{"formula": "polar orthorhombic (Pca21) ZrO2 with Sc on 6.25% of the cation sites and compensating vacancies on 1.56% of the O sites", "case": "(111) film at 0% biaxial strain, one quasi-random Zr30Sc2O63 cell, uniform polarization reversal through the tetragonal structure", "xc": "DFT-LDA", "remark": "not checked against measurements", "ferroelectric switching energy barrier [meV per formula unit]": 26.1, "ΔE(reversed − initial), same dopant site occupancy [meV per formula unit]": 3.9, "half of the polarisation reversal 2P_s along the c-axis [μC/cm²]": 51.9}
{"formula": "(Zn, Nb)-codoped w-GaN with Zn on 25% and Nb on 12.5% of cation sites", "case": "0 GPa, one Ga30Zn12Nb6N48 quasirandom supercell, lowest of the unconstrained ferroelectric switching paths found, 48 formula units", "xc": "HSE06 on r2SCAN+rVV10 geometries", "remark": "not checked against measurements", "ferroelectric switching energy barrier [meV per formula unit]": 76.5}
{"formula": "polar orthorhombic ZrO2 with Ce substituting for 6.25% of the cations", "case": "Zr30Ce2O64 SQS (one configuration), (111) film strained biaxially by -1%, collective polarization reversal, anions crossing the cation planes, Pbcm-mediated", "xc": "HSE06 on r2SCAN+rVV10 geometries", "remark": "not checked against measurements", "ferroelectric switching energy barrier [meV per formula unit]": 158.2}
{"formula": "polar orthorhombic HfO2 (space group Pca2_1) with 3.12% of the cations replaced by In and 3.12% by Ta", "case": "unstressed, a single quasi-random Hf30InTaO64 supercell, uniform P reversal in which polar and spacer layers trade places", "xc": "DFT (r2SCAN)", "remark": "not checked against measurements", "ferroelectric switching energy barrier [meV per formula unit]": 55.0, "ΔE(reversed − initial), same dopant site occupancy [meV per formula unit]": -0.2, "half of the polarisation reversal 2P_s along the c-axis [μC/cm²]": 51.8}
{"formula": "vacancy-compensated Ba-doped Pca2₁ HfO2, Ba on 3.12% of cation sites and vacancies on 1.56% of O sites", "case": "Hf31BaO63 SQS (one configuration), (001) film strained biaxially by +1%, collective polarization reversal, anions crossing the cation planes, Pbcm-mediated", "xc": "DFT (r2SCAN)", "remark": "not checked against measurements", "ferroelectric switching energy barrier [meV per formula unit]": 176.8, "ΔE(reversed − initial), same dopant site occupancy [meV per formula unit]": -0.1, "half of the polarisation reversal 2P_s along the c-axis [μC/cm²]": 68.0}
{"formula": "wurtzite ZnO", "case": "(0001) film at -1% biaxial strain, lowest unconstrained path found for polarization reversal in 48 formula units", "xc": "HSE06 on r2SCAN+rVV10 geometries", "remark": "not checked against measurements", "ferroelectric switching energy barrier [meV per formula unit]": 64.0}
{"formula": "polar orthorhombic ZrO2 (space group Pca2_1) with 12.5% of the cations replaced by Sc and 12.5% by Nb", "case": "0 GPa, one Zr24Sc4Nb4O64 quasirandom supercell, lowest of the unconstrained ferroelectric switching paths found, 32 formula units", "xc": "DFT-LDA", "remark": "not checked against measurements", "ferroelectric switching energy barrier [meV per formula unit]": 35.2}
{"formula": "w-AlN with Zn at 12.5% of the metal sites and charge-balancing vacancies at 4.17% of the N sites", "case": "σ = 0, Al42Zn6N46 SQS (one configuration), homogeneous P reversal, wurtzite → h-BN-like → inverted wurtzite", "xc": "DFT (PBEsol)", "remark": "not checked against measurements", "ferroelectric switching energy barrier [meV per formula unit]": 179.2, "ΔE(reversed − initial), same dopant site occupancy [meV per formula unit]": 19.7}
{"formula": "polar orthorhombic (Pca21) HfO2", "case": "(101) film at -3% biaxial strain, lowest unconstrained path found for polarization reversal in 32 formula units", "xc": "DFT (r2SCAN)", "remark": "not checked against measurements; the path passes a structure below both polar states; the saddle is unconfirmed; its saddle is one of uniform reversal", "ferroelectric switching energy barrier [meV per formula unit]": 19.2}
{"formula": "w-ZnO:Mg with Mg at 16.7% of cation sites", "case": "(0001) film, εxx = εyy = -3%, single SQS cell (Zn40Mg8O48), lowest unconstrained switching pathway found, 48 f.u. switched", "xc": "r2SCAN+rVV10", "remark": "not checked against measurements", "ferroelectric switching energy barrier [meV per formula unit]": 75.0}
{"formula": "w-Al0.67Sc0.33N:La with La at 12.5% of cation sites", "case": "0 GPa, one Al26Sc16La6N48 quasirandom supercell, lowest of the unconstrained ferroelectric switching paths found, 48 formula units", "xc": "DFT-LDA", "remark": "not checked against measurements", "ferroelectric switching energy barrier [meV per formula unit]": 40.1}
{"formula": "charge-compensated Al/Ce co-doped polar orthorhombic HfO2 (Pca2_1) with Al on 6.25% and Ce on 3.12% of cation sites and vacancies on 1.56% of O sites", "case": "0 GPa, one Hf29Al2CeO63 quasirandom supercell, lowest of the unconstrained ferroelectric switching paths found, 32 formula units", "xc": "HSE06 on r2SCAN+rVV10 geometries", "remark": "not checked against measurements", "ferroelectric switching energy barrier [meV per formula unit]": 32.2}
{"formula": "charge-compensated Al/Ga co-doped polar orthorhombic Hf0.5Zr0.5O2 (Pca2_1) with Al on 3.12% and Ga on 3.12% of cation sites and vacancies on 1.56% of O sites", "case": "unstressed, a single quasi-random Hf15Zr15AlGaO63 supercell, uniform P reversal in which polar and spacer layers trade places", "xc": "r2SCAN+rVV10", "remark": "not checked against measurements", "ferroelectric switching energy barrier [meV per formula unit]": 44.4, "ΔE(reversed − initial), same dopant site occupancy [meV per formula unit]": 24.4, "half of the polarisation reversal 2P_s along the c-axis [μC/cm²]": 44.6}
{"formula": "w-GaN:Gd with Gd at 16.7% of cation sites", "case": "(0001) film, εxx = εyy = -3%, single SQS cell (Ga40Gd8N48), lowest unconstrained switching pathway found, 48 f.u. switched", "xc": "DFT (PBEsol)", "remark": "not checked against measurements", "ferroelectric switching energy barrier [meV per formula unit]": 93.2}
{"formula": "vacancy-compensated Co-doped Pca2₁ HfO2, Co on 6.25% of cation sites and vacancies on 3.12% of O sites", "case": "zero stress, one Hf30Co2O62 SQS supercell, coherent switching, oxygen moving across the cation planes, Pbcm pathway", "xc": "r2SCAN+rVV10", "remark": "not checked against measurements", "ferroelectric switching energy barrier [meV per formula unit]": 148.7, "ΔE(reversed − initial), same dopant site occupancy [meV per formula unit]": 0.1, "half of the polarisation reversal 2P_s along the c-axis [μC/cm²]": 65.6}
{"formula": "AlN in the wurtzite structure", "case": "(0001) film, in-plane biaxial strain +1%, best (lowest) unconstrained path found for reversing P in 48 f.u.", "xc": "DFT-LDA", "remark": "not checked against measurements", "ferroelectric switching energy barrier [meV per formula unit]": 92.5}
{"formula": "(Ca, Ta)-codoped w-AlN with Ca on 16.7% and Ta on 8.33% of cation sites", "case": "0 GPa, one Al36Ca8Ta4N48 quasirandom supercell, lowest of the unconstrained ferroelectric switching paths found, 48 formula units", "xc": "DFT-LDA", "remark": "not checked against measurements", "ferroelectric switching energy barrier [meV per formula unit]": 70.3}
{"formula": "orthorhombic Pca2₁ ZrO2", "case": "(111) thin film, -1% biaxial misfit strain, collective polarization reversal passing through the tetragonal structure", "xc": "r2SCAN+rVV10", "remark": "not checked against measurements", "ferroelectric switching energy barrier [meV per formula unit]": 41.5, "half of the polarisation reversal 2P_s along the c-axis [μC/cm²]": 56.0, "Ps (⊥ film plane) [μC/cm²]": 33.0}
{"formula": "w-GaN:Y with Y at 16.7% of cation sites", "case": "(0001) film, εxx = εyy = +3%, single SQS cell (Ga40Y8N48), lowest unconstrained switching pathway found, 48 f.u. switched", "xc": "HSE06 on r2SCAN+rVV10 geometries", "remark": "not checked against measurements", "ferroelectric switching energy barrier [meV per formula unit]": 71.5}
{"formula": "wurtzite Zn0.67Mg0.33O:Y with 8.33% cation-site substitution and 4.17% of cation sites vacant for charge compensation", "case": "0 GPa, one Zn26Mg16Y4O48 quasirandom supercell, lowest of the unconstrained ferroelectric switching paths found, 48 formula units", "xc": "DFT-LDA", "remark": "not checked against measurements", "ferroelectric switching energy barrier [meV per formula unit]": 41.9}
{"formula": "polar orthorhombic (Pca21) Hf0.5Zr0.5O2 with uncompensated vacancies on 3.12% of the O sites", "case": "stress-free, one quasi-random Hf16Zr16O62 cell, uniform polarization reversal with the polar and spacer layers swapping roles", "xc": "DFT (r2SCAN)", "remark": "not checked against measurements", "ferroelectric switching energy barrier [meV per formula unit]": 63.5, "ΔE(reversed − initial), same dopant site occupancy [meV per formula unit]": 15.7, "half of the polarisation reversal 2P_s along the c-axis [μC/cm²]": 52.9}
{"formula": "charge-compensated Y/Ga co-doped polar orthorhombic Hf0.5Zr0.5O2 (Pca2_1) with Y on 3.12% and Ga on 3.12% of cation sites and vacancies on 1.56% of O sites", "case": "0 GPa, one Hf15Zr15YGaO63 quasirandom supercell, spatially uniform +P to −P switching, tetragonal pathway", "xc": "DFT (PBEsol)", "remark": "not checked against measurements", "ferroelectric switching energy barrier [meV per formula unit]": 40.2, "ΔE(reversed − initial), same dopant site occupancy [meV per formula unit]": 21.5, "half of the polarisation reversal 2P_s along the c-axis [μC/cm²]": 48.5}
{"formula": "polar orthorhombic (Pca21) ZrO2 with uncompensated vacancies on 1.56% of the O sites", "case": "stress-free, Zr32O63 cell, uniform polarization reversal with oxygen crossing the cation planes, through Pbcm", "xc": "DFT (r2SCAN)", "remark": "not checked against measurements", "ferroelectric switching energy barrier [meV per formula unit]": 134.3, "ΔE(reversed − initial), same dopant site occupancy [meV per formula unit]": 0.0, "half of the polarisation reversal 2P_s along the c-axis [μC/cm²]": 67.1}
{"formula": "polar orthorhombic (Pca21) ZrO2 with Gd on 3.12% of the cation sites, Sc on 3.12% of the cation sites and compensating vacancies on 1.56% of the O sites", "case": "stress-free, one quasi-random Zr30GdScO63 cell, uniform polarization reversal with oxygen crossing the cation planes, through Pbcm", "xc": "r2SCAN+rVV10", "remark": "not checked against measurements", "ferroelectric switching energy barrier [meV per formula unit]": 131.8, "ΔE(reversed − initial), same dopant site occupancy [meV per formula unit]": 2.8, "half of the polarisation reversal 2P_s along the c-axis [μC/cm²]": 66.2}